{"formula": "Ga2AlAs2Sb", "sg": "Imm2", "case": "(010) surface, 4.1 Å film", "xc": "GGA-PBEsol", "E_vac − E_CBM [eV]": 3.93}
{"formula": "Al4TeSeS2", "case": "neutral Te vacancy in a sheet, 32-atom cell", "xc": "GGA-PBEsol", "remark": "doubtful", "E_vac − E_CBM [eV]": 4.14}
{"formula": "hexagonal gallium(II) telluride", "case": "free-standing 2D crystal, 1 layer", "xc": "PBE+D3(BJ)", "E_vac − E_CBM [eV]": 3.80}
{"formula": "Cd2MgSeTe2", "sg": "P3m1, #156", "case": "(11-20) face, 6.7 Å film", "xc": "HSE06@PBE", "E_vac − E_CBM [eV]": 3.43}
{"formula": "Pb5S3Te2", "sg": "R-3m, #166", "case": "(11-20) face, 4.3 Å film", "xc": "GGA-PBEsol", "E_vac − E_CBM [eV]": 3.29}
{"formula": "In4As3Sb", "sg": "P3m1", "case": "(11-20) surface, 11.1 Å film", "xc": "PBE+D3(BJ)", "E_vac − E_CBM [eV]": 4.03}
{"formula": "Ga3PAs2", "sg": "Imm2, #44", "case": "(100) face, 5.9 Å film", "xc": "HSE06@PBE", "E_vac − E_CBM [eV]": 4.65}
{"formula": "indium(III) nitride", "case": "(11-20) face, 3.5 Å film", "xc": "LDA", "E_vac − E_CBM [eV]": 4.68, "experimental value": "InN (P63mc): electron affinity = 5.8 eV"}
{"formula": "ZrSiO4", "case": "(110) film, about 9 Å thick, with Se for the outermost O", "xc": "GGA-PBEsol", "E_vac − E_CBM [eV]": 4.14}
{"formula": "tetradymite-type Sb2SeTe2", "sg": "R-3m", "case": "sheet, 2 layers", "xc": "LDA", "E_vac − E_CBM [eV]": 4.63}
{"formula": "indium gallium zinc oxide", "sg": "R3m, #160", "case": "(11-20) face, 8.2 Å film", "xc": "GGA-PBEsol", "E_vac − E_CBM [eV]": 4.67}
{"formula": "GaS", "case": "sheet", "xc": "PBE+D3", "E_vac − E_CBM [eV]": 4.06}
{"formula": "yttrium monoaluminate", "sg": "R-3c, #167", "case": "(11-20) face, 5.3 Å film", "xc": "RPBE", "E_vac − E_CBM [eV]": 1.86}
{"formula": "ferroelectric sodium nitrite", "case": "(100) face, 5.3 Å film", "xc": "PBE+D2", "E_vac − E_CBM [eV]": 2.98}
{"formula": "In4Br3Cl", "case": "sheet", "xc": "BLYP", "remark": "doubtful", "E_vac − E_CBM [eV]": 2.42}
{"formula": "Ga2TeSe", "sg": "P3m1", "case": "sheet, 2 layers", "xc": "PBE+D3(BJ)", "E_vac − E_CBM [eV]": 3.92}
{"formula": "Sn3S2TeSe3", "case": "free-standing 2D crystal", "xc": "HSE06", "remark": "doubtful", "E_vac − E_CBM [eV]": 5.22}
{"formula": "SbPbAsO6", "sg": "P312, #149", "case": "(11-20) face, 7.8 Å film", "xc": "GGA-PBEsol", "E_vac − E_CBM [eV]": 4.58}
{"formula": "rock salt caesium chloride", "case": "(110) face, 14.6 Å film", "xc": "GGA-PBE", "E_vac − E_CBM [eV]": 1.18}
{"formula": "In2BPSb2", "sg": "P3m1, #156", "case": "(11-20) face, 4.2 Å film", "xc": "PBE+D3(BJ)", "E_vac − E_CBM [eV]": 3.83}
{"formula": "ZnCdS2", "sg": "P3m1, #156", "case": "(11-20) face, 8.0 Å film", "xc": "HSE06@PBE", "E_vac − E_CBM [eV]": 3.81}
{"formula": "MoWSe4", "sg": "C2/m, #12", "case": "free-standing 2D crystal, 1 layer", "xc": "GGA-PBEsol", "E_vac − E_CBM [eV]": 3.77}
{"formula": "alpha-NaFeO2-type potassium bismuth disulfide", "case": "(11-20) face, 8.3 Å film", "xc": "WC", "E_vac − E_CBM [eV]": 2.47}
{"formula": "AlInN2", "sg": "I-42d, #122", "case": "(110) face, 10.0 Å film", "xc": "GGA-PBEsol", "E_vac − E_CBM [eV]": 4.37}
{"formula": "SnSi2Ge3", "sg": "P3m1, #156", "case": "(11-20) face, 8.1 Å film, hydrogen-capped", "xc": "GGA-PBEsol", "E_vac − E_CBM [eV]": 3.41}
{"formula": "antimony tritelluride", "sg": "Pnma, #62", "case": "free-standing 2D crystal, 2 layers", "xc": "PBE+D3(BJ)", "E_vac − E_CBM [eV]": 4.06}
{"formula": "In2SeS", "sg": "R3m, #160", "case": "free-standing 2D crystal, 3 layers", "xc": "rVV10", "remark": "doubtful", "E_vac − E_CBM [eV]": 5.33}
{"formula": "InBNP", "sg": "R3m", "case": "(11-20) surface, 10.2 Å film", "xc": "GGA-PBE", "E_vac − E_CBM [eV]": 4.44}
{"formula": "magnesium metasilicate", "case": "(001)-oriented slab, about 7 Å thick, with Se for the outermost O", "xc": "GGA-PBE", "E_vac − E_CBM [eV]": 3.87}
{"formula": "LaOBiS2", "sg": "P4/nmm, #129", "case": "free-standing 2D crystal, 2 layers", "xc": "PBE+D3", "E_vac − E_CBM [eV]": 4.62}
{"formula": "BiAgS", "sg": "Pnma, #62", "case": "(010) face, 6.6 Å film", "xc": "HSEsol", "E_vac − E_CBM [eV]": 4.23}
{"formula": "SnGe4STe4", "sg": "R3m", "case": "(11-20) surface, 6.3 Å film", "xc": "WC", "E_vac − E_CBM [eV]": 4.25}